(10$\bar{1}$0) face of AlN whose topmost Al atoms each carry one NH$_2$ and whose topmost N atoms each carry one H, band of the Hf-N stretch of NH2 bonded to Hf (mixed with the antisymmetric Al-N stretch of NH bonded to three Al; one mode per cell) at the reacting site before the step N-H* + N-Hf(NH2)3* → (N)2Hf(NH2)2* + NH3 (earlier: HfCl4 binds at N-H and loses Cl as HCl, then NH3 replaces the grafted group's Cl with NH2, releasing HCl (three times)), cell area 0.9 nm²; PBEsol (remark: another conformer than in r2SCAN+rVV10); average length of the bonds undergoing the stretching vibration 2.063 angstrom
near-interface Pt_Si–H complex in HfO$_2$/SiO$_2$/Si$_{0.75}$Ge$_{0.25}$(001) with Si$_{0.75}$Ge$_{0.25}$ strained to Si, 3.1 Å below interface 1 on the Si$_{0.75}$Ge$_{0.25}$ side, top SiO$_2$/Si$_{0.75}$Ge$_{0.25}$(001) interface; r2SCAN (remark: one site in one model; not checked against measurements); energy required to remove the H atom to a free neutral atom at fixed defect charge 0 2.27 eV; energy required to remove the H atom to a free neutral atom at fixed defect charge -1 2.52 eV; E$_b$ vs. free H atom (E$_F$ = E$_V$ of Si$_{0.75}$Ge$_{0.25}$, positive when bound) 2.27 eV; E$_b$ vs. free H atom (E$_F$ = E$_v$ + E$_g$/2 in Si$_{0.75}$Ge$_{0.25}$, > 0 if bound) 2.49 eV; binding energy relative to an isolated H atom with the Fermi level at the conduction band minimum of Si$_{0.75}$Ge$_{0.25}$ (positive = bound) 2.52 eV
Ru on the Si sublattice at the (131) twin in C54 TiSi$_2$, 1.37 solutes/nm², a < b < c setting; r2SCAN; shortest Ru–Si interatomic distance 2.41 angstrom; shortest Ru–Ti interatomic distance 2.53 angstrom; q$_{Bader}$(Ru solute) -1.04 e; additional expansion perpendicular to the boundary plane vs. the clean boundary -0.02 angstrom
corundum (alumina), substitutional carbon on the aluminum site, -1 charge state, 1 × 10²⁰ defects per cm³, excluding scattering by free carriers, isotropic average; r²SCAN + T-matrix and Boltzmann transport (remark: this method missed its lab check on dopants that give free carriers; the defect's scattering is probably a little low); κ$_L$ (300 K, defect IFC perturbation only) 29.2 W/m-K
hydroxylated α-cristobalite SiO$_2$(101) (single silanols, 4.9 OH/nm²), band of the bend of OH bonded to Hf (the lower in wavenumber of 2 such; one mode per cell) at the reacting site after the step O-Hf(C5H5)(OH)2* + H2O → O-Hf(OH)3* + CpH (earlier: HfCp(NMe2)3 binds at O-H and loses NMe2 as HNMe2, then H2O replaces the grafted group's NMe2 with OH, releasing HNMe2 (twice)), cell area 1.6 nm²; rev-vdW-DF2 (remark: not checked against measurements; the product may have lower forms); infrared band strength per cell for out-of-plane polarisation 13 km/mol
4H-SiC [P63mc], Be on Si's site, 4H polytype, charge -1, Cs symmetry; HSE06 at r²SCAN's lattice; average distance between the defect Be atom and 3 neighboring C atoms 1.827 angstrom
reaction Al(CH3CH(CH2)CH3)3* → Al(CH3CH(CH2)CH3)2* + CH3CH(CH2)CH3* on Al/Cu-terminated η2-CuAl(001) (axes b < c < a); harmonic transition-state theory on r²SCAN+rVV10//rev-vdW-DF2 (remark: the same calculation in rev-vdW-DF2 missed its lab check on barriers); log₁₀(k_−1/s⁻¹), reverse step, per site with θ = 1 for each reacting adsorbate, T = 300 °C 6.0; log10 of the reactive sticking probability at 300 °C 0.0
perovskite BaZrO3 with 1 La for Ba and 1 K for Ba in 8 formula units, lowest arrangement found, stress-free, space group P-4m2, pseudocubic axes a ≤ b ≤ c; r²SCAN+rVV10 (remark: this method missed its lab check); frequency of the soft mode polarized along a 67 1/cm; b-axis soft-mode frequency 67 1/cm; c-axis soft-mode frequency 58 1/cm; fraction of the a-axis ionic permittivity due to the soft mode 0.18; fractional soft-mode contribution to ε$_{ion}$ along b 0.18; fraction of the c-axis ionic permittivity due to the soft mode 0.31